First-principles data

Formula, Space group, Case, Method, Remark, Average electron effective mass [m₀]
monoclinic Ag2In2GeO6, C2/m, -, TASK, -, 0.39
Cs2MoOF5, I4mm, -, DFT-LDA, doubtful, 8.00
tetragonal LiCu2TaSe4, P-42m, -, DFT-LDA, -, 0.92
cubic ZrAuGa, F-43m, -, N12, -, 0.23
tetragonal Rb2TiBrCl5, I4mm, -, DFT (PBEsol), doubtful, 2.08
tetragonal CdBe2HgTe4, I-42m, -, vdW-DF2, -, 0.07
Pb4CdS3Se2, R3m, -, r2SCAN meta-GGA, doubtful, 0.18
tetragonal MnGe4Se5, I4, -, optPBE-vdW, doubtful: the gap is so narrow that the bands may be inverted, 0.14
BaSr2Bi2, P-3m1, -, DFT (PBEsol), doubtful, 0.41
rhombohedral Ga2SnI6, R3, "2D sheet, 4 layers", r²SCAN+D3(BJ), doubtful, 0.62
orthorhombic NaLi3S4, C222, -, BLYP, -, 0.74
Li2AgAsS4, I-42m, -, vdW-DF-C09, -, 0.48
rhombohedral FrLuSe2, R-3m, -, optB86b-vdW, -, 0.43
rhombohedral Mg2Cd3Se3Te2, R3m, -, HISS, -, 0.15
monoclinic LuSc3H4O4Se4, Cm, -, AM05, -, 1.23
monoclinic BaCaB4F16, C2/m, -, r2SCAN meta-GGA, -, 1.39
Li5CuO4, C2/m, -, TM, -, 1.15
monoclinic BaSrTl4O4, P2/m, -, DFT-LDA, -, 0.26
chalcopyrite AgGaSe2, -, -, r2SCAN meta-GGA, -, 0.10
cubic Cs2KRhCl6, Fm-3m, -, r²SCAN+SOC, -, 0.98
orthorhombic Cs2Au4AsP, Amm2, -, N12, -, 0.20
rhombohedral La2CoAlO6, R-3, -, DFT (PBEsol), -, 1.47
rhombohedral Ba2AuN, R-3m, -, HSE12s+SOC, -, 0.26
Li9Sb2As, Immm, -, DFT (PBEsol), -, 0.38
monoclinic SbSe2, C2/m, "2D sheet, 2 layers", r²SCAN+D3(BJ), -, 0.38
lithium niobate-type ZnGeO3, -, -, SCAN, -, 0.24
orthorhombic Na3H2I, Immm, -, DFT (PBEsol), -, 0.46
K2AsPH2, P1, -, r2SCAN meta-GGA, -, 0.47
orthorhombic PtSnSe, Pca21, -, r2SCAN meta-GGA, -, 0.17
trigonal SrCuO6I, P312, -, r2SCAN meta-GGA, -, 2.35
rhombohedral HfS2, R-3m, "2D sheet, 2 layers", mTASK, -, 0.45
monoclinic Rb2KNaCu2As2, Pm, -, DFT-LDA, -, 0.27